Task: estimate the ωB97M-V/SMD//B3LYP-D4 with 12 explicit outer waters and a learned potential's vibrations result for the aqueous conversion of [Co(CH2N5)(OH)(H2O)4]⁺ (octahedral, singlet, ligand bound by 1 ring N) to [Co(CH2N5)(OH)(H2O)3]⁺ (trigonal bipyramidal, quintet, ligand bound by 1 ring N) (balanced by liquid water; ligand, in any protonation state: 5-aminotetrazolate) (remark: not checked against measurements; unsure by about 10 kJ/mol).
Answer: standard ΔG at 25 °C 22.0 kJ/mol

Task: estimate the HSE result for Au on Si's site next to Se on Si's site in diamond cubic Si (Fd-3m) (charge 0, spin 1/2, about Cs symmetry, nucleus: Si with 3 Si at 2.32 to 2.33 Å and 1 Au at 2.35 Å, 2.35 Å from the atom with the most spin) (remark: sensitive to the k-mesh; the isotropic part lacks core polarization).
Answer: ²⁹Si principal hyperfine coupling constant (smallest in magnitude) 22.0 MHz, ²⁹Si hyperfine parameter A2 (principal values ordered by magnitude) 22.7 MHz and ²⁹Si HF tensor principal value Aii (largest in magnitude) 24.3 MHz

Q: What does GGA-PBEsol give for wurtzite-structure GaN containing 16.7 at.% beryllium and 16.7 at.% zirconium relative to total cations (stress-free, one quasi-random Ga32Be8Zr8N48 cell, uniform polarization reversal through the layered hexagonal structure) (remark: the same calculation in r2SCAN+rVV10 missed its lab check; real films switch at far lower fields)?
A: The intrinsic Ec from the steepest slope of the path (forward) is 23.9 MV/cm and the intrinsic Ec from the steepest slope of the path (backward) is 23.3 MV/cm.

Task: estimate the DD-RSH-CAM result for C on Zn's site in MgZn7Se8 (F-43m) (an ordered alloy, on the 24g site with 4 Se neighbours at a mean 2.46 Å).
Answer: nearest-neighbour C–Se distance, charge state +2 2.01 Å, off-center displacement of C (charge state +2) 0.02 Å, nearest-neighbour C–Se distance, charge state +1 1.93 Å, off-center displacement of C (charge state +1) 0.54 Å, nearest-neighbour C–Se distance, charge state 0 2.19 Å and off-center displacement of C (charge state 0) 0.07 Å

Task: estimate the HISS result for defect complex V_O + 2 Cl near the heterointerface of an amorphous SiO2 film on amorphous InGaZnO4 (1.3 Å into the amorphous InGaZnO4 from interface 1) (remark: one site in one model; its depth differs with its charge; not checked against measurements).
Answer: EB (positive = exothermic binding) from 2 atomic Cl, same charge +1 on both sides of the reaction 3.33 eV, EB (positive = exothermic binding) from 2 atomic Cl, same charge 0 on both sides of the reaction 4.43 eV and total binding energy with respect to 2 isolated Cl atoms (positive = stable), Fermi level at the a-InGaZnO4 conduction band edge 4.43 eV

Task: estimate the r2SCAN+rVV10 result for a slab of Pca2_1 Hf0.5Zr0.5O2(111) in contact on both sides with the (111) surface of short-circuited iridium electrodes (6 cation planes thick, ordered alloy, fcc Ir strained to fit the film, abrupt single-domain model, polarization counted from cubic fluorite, with 1/2 O removed and 1/2 F added for each outermost cation at its top interface, polarized toward the top interface, planes counted from the interface that the polarization points away from) (remark: not checked against measurements).
Answer: out-of-plane polar cation–anion displacement in cation layer 1 0.13 Å, out-of-plane polar cation–anion displacement in cation layer 2 0.18 Å, out-of-plane polar cation–anion displacement in cation layer 3 0.17 Å, out-of-plane polar cation–anion displacement in cation layer 4 0.17 Å and out-of-plane polar cation–anion displacement in cation layer 5 0.17 Å

Q: What does RPBE//rev-vdW-DF2 give for the elementary step SiHCl3* → SiHCl2* + Cl* on the F-precovered (10.1 per nm²) Si-terminated RhSi(011) surface of MnP type, axes b < a < c (1.58 nm² cell) (remark: the layer has a lower arrangement that the search missed; the surface itself rearranges; counts from the reactant's rearranged layer; the top may be too high, as its layer is in a higher form than the reactant's; may include a further rebuilding of the surface)?
A: The ETS relative to the gas-phase reactant is 3.33 eV.

Q: What does r2SCAN+rVV10//rev-vdW-DF2 give for MoF6 adsorbed on Mo(110) precovered with 10.7 O per nm² (1.12 nm² cell) (remark: the same calculation in rev-vdW-DF2 missed its lab check on clean surfaces; the layer rearranges into a higher form than its reference, and a lower one may exist; an adsorbed state may be short-lived; the layer has a lower arrangement that the search missed)?
A: The adsorption energy E_ads (negative = bound) is -2.13 eV and the shift in adsorption energy vs. the clean surface (positive if weaker) is 1.24 eV.